According to GLLB-SC, In2GaAlAs2P2 [Cm, monoclinic] (periodic 4/4 multilayer) has a calculated band gap of 1.35 eV.